DFT results

| crystal | space group | case | functional | remark | result |
|---|---|---|---|---|---|
| In2ScAg2Pd | I4/mmm | - | LAK | - | density of states within about 0.4 eV of the Fermi level 0.257 states/eV per atom |
| Ti-Co compound Ti₄Co | I4/m | iridium substituting for cobalt (Ir_Co), 1 out of 5 | GGA-PBEsol | - | density of states within about 0.4 eV of the Fermi level 1.292 states/eV per atom |
| titanium molybdenum niobium sulfide (TiMo₂NbS₈) | Imm2 | neutral sulfur monovacancy (V_S) (site 3 of 4), 24-atom supercell | HSE06+D3(BJ) | - | density of states within about 0.4 eV of the Fermi level 0.121 states/eV per atom; spin polarisation near the Fermi level 26.34 %; net spin moment of the cell 2.116 μB; largest spin moment on one atom 0.429 μB |
| Ba-Zn-Al-Ga compound BaZn₂AlGa₄ | Immm | - | r²SCAN | - | density of states within about 0.4 eV of the Fermi level 0.253 states/eV per atom |
| titanium tin platinum sulfide (TiSn₂PtS₈) | P2/m | - | LDA | doubtful: it relaxed to a cell whose proportions differ from the given one's by over 8% | density of states within about 0.4 eV of the Fermi level 0.214 states/eV per atom |
| V-W-Mo compound V₃W₃Mo | P1̄ | - | r²SCAN | - | density of states within about 0.4 eV of the Fermi level 0.710 states/eV per atom |
| Rh8PbGe5Si2 | Pm | far pair | LAK | - | density of states within about 0.4 eV of the Fermi level 0.424 states/eV per atom |
| Ru-Ir-Ga compound RuIr₆Ga | P4/mmm | germanium substituting for gallium (Ge_Ga), 1 out of 4 | r²SCAN | - | density of states within about 0.4 eV of the Fermi level 0.641 states/eV per atom |
| Ag-Cu compound AgCu₂ | C2/m | - | HISS | - | density of states within about 0.4 eV of the Fermi level 0.218 states/eV per atom |
| FeMoO4 | F-43m | As substituting for O, 1 in 16 | GGA-PBEsol | - | density of states within about 0.4 eV of the Fermi level 0.404 states/eV per atom; spin polarisation near the Fermi level -82.05 %; net spin moment of the cell 17 μB; largest spin moment on one atom 3.316 μB |
| Hf3Rh2Co | P4/mmm | - | rev-vdW-DF2 | doubtful: a missing or small moment may come from starting with too little spin, or none | density of states within about 0.4 eV of the Fermi level 0.933 states/eV per atom |
| Ti3Ta4SiC4 | P3m1 | Hf substituting for Ta (site 1 of 4), 1 in 16 | r2SCAN+SOC | - | density of states within about 0.4 eV of the Fermi level 0.414 states/eV per atom |
| IrAl5 | I4/mcm | - | HSE | - | density of states within about 0.4 eV of the Fermi level 0.227 states/eV per atom |
| Hf-Cu-Sn compound HfCuSn | P31m | gold substituting for copper (Au_Cu), 1 out of 9 | r²SCAN | - | density of states within about 0.4 eV of the Fermi level 0.418 states/eV per atom |
| SbAs₂Se₆ | C2/c | - | vdW-DF3-opt2 | - | density of states within about 0.4 eV of the Fermi level 0.312 states/eV per atom |
| Co-Pt-Ni compound Co₃PtNi₃ | P6₃/m | - | r2SCAN+rVV10 | - | density of states within about 0.4 eV of the Fermi level 0.915 states/eV per atom; spin polarisation near the Fermi level -67.95 %; largest spin moment on one atom 2.043 μB |
| zirconium tantalum tin selenide (ZrTaSn₂Se₈) | P2/m | - | rev-vdW-DF2 | - | density of states within about 0.4 eV of the Fermi level 0.283 states/eV per atom |
| TaW3Se6Te2 | Pmm2 | Bi substituting for Se (site 1 of 3), 2.78% Bi | r2SCAN+D3(BJ) | - | density of states within about 0.4 eV of the Fermi level 0.302 states/eV per atom |
| Ni6ZnGe | P4/mmm | - | r²SCAN | - | density of states within about 0.4 eV of the Fermi level 0.693 states/eV per atom; spin polarisation near the Fermi level -47.93 %; largest spin moment on one atom 0.343 μB |
| Mg-In-Ga compound MgIn₄Ga₄ | I4/mmm | neutral indium-on-gallium antisite defect (In_Ga), 27-atom supercell | r2SCAN+SOC | - | density of states within about 0.4 eV of the Fermi level 0.386 states/eV per atom |
| MgInAl | I4mm | - | LDA | - | density of states within about 0.4 eV of the Fermi level 0.438 states/eV per atom |
| vanadium aluminum sulfide (V₄AlS₈) | F4̄3m | selenium substituting for sulfur (Se_S) (4-fold site), 1 out of 16 | GGA-PBEsol | - | density of states within about 0.4 eV of the Fermi level 0.572 states/eV per atom; spin polarisation near the Fermi level 7.34 %; net spin moment of the cell 1.78 μB; largest spin moment on one atom 0.612 μB |
| Nb-Pd compound NbPd₂ | Immm | tungsten substituting for niobium (W_Nb), 11.1% W-doped | optB88-vdW | - | density of states within about 0.4 eV of the Fermi level 0.625 states/eV per atom |
| Y-Cu-Al compound YCuAl | P6̄2m | - | vdW-DF2 | - | density of states within about 0.4 eV of the Fermi level 0.563 states/eV per atom |
| Pt-Ag compound Pt₇Ag₅ | P2/m | gold substituting for silver (Au_Ag) (next to 5 Ag and 7 Pt), 1 out of 10 | GGA-PBEsol | - | density of states within about 0.4 eV of the Fermi level 0.861 states/eV per atom |
| cerium rhodium silicide (Ce₄Rh₁₂Si) | Im3̄m | neutral rhodium-on-cerium antisite defect (Rh_Ce), 34-atom supercell | LDA | - | density of states within about 0.4 eV of the Fermi level 1.126 states/eV per atom |
| tungsten titanium molybdenum telluride (W₂TiMoTe₈) | Pmm2 | antimony substituting for titanium (Sb_Ti), 1 out of 4 | optB88-vdW | - | density of states within about 0.4 eV of the Fermi level 0.369 states/eV per atom |
| hafnium cobalt nickel silicide (HfCoNiSi₃) | R3m | - | HSE | - | density of states within about 0.4 eV of the Fermi level 0.274 states/eV per atom |
| 2H-NbSe₂ | - | phosphorus substituting for selenium (P_Se), 1 out of 16 | r2SCAN+D3(BJ) | doubtful: the cells may differ in a second way, such as a distortion that only some of them made, so their differences needn't come from the stated change | density of states within about 0.4 eV of the Fermi level 0.536 states/eV per atom |
| PdSe2 | Pa-3 | Re substituting for Pd, 1 in 8 | optB88-vdW | - | density of states within about 0.4 eV of the Fermi level 0.563 states/eV per atom |
| niobium vanadium boride (NbV₃B₄) | Cm | - | r2SCAN-L | - | density of states within about 0.4 eV of the Fermi level 0.331 states/eV per atom |
| calcium palladium nitride (Ca₄Pd₂N) | I4/mmm | - | AM05 | - | density of states within about 0.4 eV of the Fermi level 0.436 states/eV per atom |